DFT results

| formula | space group | method | remark | energy of mixing from Sn3Ge3Si4 and Pb3Ge3Si4 in the Cm structure [meV/atom] |
|---|---|---|---|---|
| monoclinic Sn3Pb3Ge6Si8 | Pm, #6 | GGA-PBE | - | 2.422 |
| monoclinic Sn2PbGe3Si4 | Pm, #6 | GGA-PBEsol | doubtful: it includes the strain energy of another functional's geometry | 0.093 |